{"formula": "decomposition of adsorbed CHCCCC to adsorbed CHCCC and adsorbed atomic carbon on Al/Ru-terminated RuAl(110)", "xc": "rev-vdW-DF2", "remark": "not checked against measurements", "reaction energy with each species adsorbed separately [eV]": -0.39}